Computed values

We ran r²SCAN + T-matrix and Boltzmann transport on a hydrogen-on-carbon substitution (HC) in 3C-SiC (F-43m, #216) (1×10²⁰ cm⁻³ neutral defects, each with 1 unpaired electron and hydrogen relaxed off-center) (remark: this method missed its lab check; leaves out scattering by the defect's spin or reorientation) and found that its average inverse relaxation time for phonon-defect scattering at 2 THz (force-constant change ΔK only) is 0.95 ns⁻¹, its average inverse relaxation time for phonon-defect scattering at 3 THz (force-constant change ΔK only) is 9.0 ns⁻¹, its average inverse relaxation time for phonon-defect scattering at 4 THz (force-constant change ΔK only) is 190 ns⁻¹, its average inverse relaxation time for phonon-defect scattering at 6 THz (force-constant change ΔK only) is 270 ns⁻¹, its average inverse relaxation time for phonon-defect scattering at 8 THz (force-constant change ΔK only) is 190 ns⁻¹ and its average inverse relaxation time for phonon-defect scattering at 12 THz (force-constant change ΔK only) is 130 ns⁻¹.